Calculated properties

## ordered Mg0.75Cd0.25Te (P-43m, #215), Sb_Cd center, alloy with an ordered atomic arrangement
r2SCAN+rVV10 results
Q_Bader(Sb), q = +2: 0.64 e
Q_Bader(Sb), q = +1: 0.67 e
Q_Bader(Sb), q = 0: 0.42 e
Q_Bader(Sb), q = -1: 0.00 e

## unpassivated clean GaAs(110) surface, reaction Sb (adatom) + As (top layer) → Sb (top layer) + As (adatom) (incorporation of an adatom), periodic surface cell, 1.35 nm²
r2SCAN+rVV10 results
q_Bader(Sb, top layer): -0.23 e